monoclinic HfO2, Cu_{i}-S_{O}, charge 0, spin 1/2, on the O site with 3 Hf at a mean 2.08 Å, about C1 symmetry, nucleus: Cu with 2 O at 1.98 to 2.31 Å, 1 S at 2.20 Å and 4 Hf at 2.65 to 2.84 Å, part of the defect and with the most spin by r²SCAN on HSE06 geometries (remark: transition-metal guests' couplings missed their lab check; this charge is never the stable one) -> Fermi contact contribution to the ⁶³Cu hyperfine coupling 2209 MHz, ⁶³Cu anisotropic hyperfine constant b (A∥ = a + 2b) 43.6 MHz
3C-CSi, Cu_{Si} defect, 3C polytype, charge 0, spin 3/2, about Td symmetry, nucleus: Cu with 4 C at 2.01 Å, part of the defect and with the most spin by PBEsol on HSE06 geometries (remark: transition-metal guests' couplings missed their lab check; much of the isotropic part may be the PAW potential's error; the orbital term is left out, and may be large) -> Fermi contact contribution to the ⁶³Cu hyperfine coupling -69.2 MHz
α-Al2O3, Cu_{i}-Mg_{Al}, charge -1, spin 1/2, about C3 symmetry, nucleus: Cu with 2 Al at 2.12 to 2.35 Å and 6 O at 2.14 to 2.18 Å, part of the defect, 2.12 Å from the atom with the most spin by DD-PBE0 on HSE06 geometries (remark: transition-metal guests' couplings missed their lab check; this charge is never the stable one) -> Fermi contact contribution to the ⁶³Cu hyperfine coupling 2229 MHz, ⁶³Cu anisotropic hyperfine constant b (A∥ = a + 2b) 85.0 MHz
wurtzite OZn (P63mc), Li_{Zn}-Cu_{Zn}, charge -1, spin 1/2, about Cs symmetry, nucleus: Cu with 4 O at 1.86 to 2.02 Å, part of the defect and with the most spin by HSE (remark: transition-metal guests' couplings missed their lab check; much of the isotropic part may be the PAW potential's error; the orbital term is left out, and may be large) -> Fermi contact contribution to the ⁶³Cu hyperfine coupling -187 MHz